Calculated properties

Formula & System & Method & Remark & ⁹¹Zr principal hyperfine coupling constant of smallest magnitude [MHz] & Zirconium-91 principal hyperfine coupling (intermediate in magnitude) [MHz] & Zirconium-91 principal hyperfine coupling (largest in magnitude) [MHz] \\
\hline
monoclinic ZrO2 & Si–Ca defect pair (Si_Zr–Ca_Zr), charge -1, spin 1/2, about C1 symmetry, nucleus: Zr with 7 O at 2.03 to 2.24 Å, 2.22 Å from the atom with the most spin & HSE06 & this charge is never the stable one; the isotropic part is numerically unsure by about 3 MHz; the isotropic part lacks core polarization & 6.86 & 6.99 & 8.20 \\
zircon (ZrSiO4) & vacancy–F defect pair (V_O–F_O), charge 0, spin 1/2, about Cs symmetry, nucleus: Zr with 7 O at 2.08 to 2.29 Å and 1 F at 2.09 Å, 4.37 Å from the atom with the most spin & HSE06 & hardly checked against measurements for such a metal; this charge is never the stable one; much of the isotropic part may be the PAW potential's error; the isotropic part is numerically unsure by about 3 MHz; the orbital term is left out, and may be large; the isotropic part lacks core polarization & -9.53 & -9.87 & -13.2 \\